{"formula": "intermetallic CoNiCuAl3", "sg": "Amm2", "xc": "r2SCAN+rVV10", "DOS near EF (about ±0.2 eV) [states/eV per atom]": 0.463}
{"formula": "intermetallic MnCu", "sg": "P4/mmm", "xc": "r2SCAN", "DOS near EF (about ±0.4 eV) [states/eV per atom]": 0.409, "highest Γ-point phonon frequency of the simulation cell [1/cm]": 250.4, "largest local spin magnetic moment μ_spin [μ_B]": 3.925}
{"formula": "CoNiTe2O2", "sg": "P4mm", "case": "biaxially strained by -2.4% in the (001) plane", "xc": "PBEsol", "net magnetization [μ_B/atom]": 0.14}
{"formula": "Cu2Ga2STe3", "sg": "C2", "case": "+5.4% shear strain between [100] and [010]", "xc": "PET-OMat-S+D3(BJ) (machine-learned potential)", "remark": "without LO-TO splitting", "highest Γ-point phonon frequency [1/cm]": 312}